Simulation summary

alpha-quartz SiO2 (space group P3221), Ga on Si's site next to Zr on Si's site, charge 0, spin 1/2, about C1 symmetry, nucleus: Si with 4 O at 1.60 to 1.62 Å, 4.84 Å from the atom with the most spin by HSE06 (remark: HSE06, which gave the structure, may spread the hole too far) → spin-up minus spin-down electron count in the atom's Voronoi cell 0.000 electrons